compound, system, theory, net Bader charge of the rhodium atom in the ground state [e], "QTAIM charge of Rh in the presence of the core hole, including the hole's charge [e]"
bare Rh(111), "surface Rh atom (bonded to 9 Rh, and to Cl of the adsorbate; 0.1 Å above the adsorbate-free surface's top heavy atom) beside intact adsorbed ZrCl4, coverage 1.01 per nm²", r²SCAN on r²SCAN+rVV10 geometries, 0.07, -0.05